Calculated properties

When perovskite SrTiO3 with 1 Sr for Ti and 1 O vacancy in 8 formula units (lowest arrangement found, stress-free) is calculated with GGA-PBEsol (remark: not checked against measurements), the energy relative to 0.875 perovskite SrTiO3 + 0.25 rock-salt SrO is 329.9 meV per formula unit.